Computed values

Pb substituting for Sb in CoZnSb in F-43m (1 in 8) was studied in LAK, where its DOS near EF (about ±0.4 eV) equals 0.713 states/eV per atom.

A neutral In vacancy in In2PAs in P3m1 (36-atom cell) was studied in TM, where its DOS near EF (about ±0.4 eV) equals 0.417 states/eV per atom.

Within DFT (r2SCAN), N substituting for O in In6O in R-3m (1 in 4) is found to have a DOS near EF (about ±0.4 eV) of 0.346 states/eV per atom.

Cu3AsSe4 in I-42m was studied in BEEF-vdW, where its DOS near EF (about ±0.4 eV) equals 0.388 states/eV per atom.